First-principles data

1. low quartz (silica), (Ge_Si + Ge_Si) complex, charge -1, spin 1/2, about C1 symmetry, nucleus: O with 1 Si at 1.59 Å and 1 Ge at 1.79 Å, 1.79 Å from the atom with the most spin: HSE06 (remark: this charge is never the stable one) principal ¹⁷O hyperfine value (smallest in size) -27.5 MHz, principal ¹⁷O hyperfine value (middle in size) -27.8 MHz, principal ¹⁷O hyperfine value (largest in size) -40.0 MHz, core-polarization part of the isotropic ¹⁷O hyperfine coupling 2.40 MHz
2. monoclinic HfO2 (P21/c), Si on Hf's site next to interstitial H, charge 0, spin 1/2, about C1 symmetry, nucleus: O with 1 H at 1.00 Å and 3 Hf at 2.16 to 2.23 Å, 2.89 Å from the atom with the most spin: HSE06 (remark: this charge is never the stable one) principal ¹⁷O hyperfine value (smallest in size) -54.7 MHz, principal ¹⁷O hyperfine value (middle in size) -54.9 MHz, principal ¹⁷O hyperfine value (largest in size) -101 MHz, core-polarization part of the isotropic ¹⁷O hyperfine coupling 12.0 MHz
3. alpha-alumina (R-3c, #167), O_i defect, charge +2, spin 1, about C1 symmetry, nucleus: O with 4 Al at 1.87 to 2.02 Å, 2.19 Å from the atom with the most spin: HSE06 (remark: a lower, rearranged state exists; the ground state is unsure) principal ¹⁷O hyperfine value (smallest in size) 1.10 MHz, principal ¹⁷O hyperfine value (middle in size) 1.27 MHz, principal ¹⁷O hyperfine value (largest in size) -45.4 MHz, core-polarization part of the isotropic ¹⁷O hyperfine coupling 12.8 MHz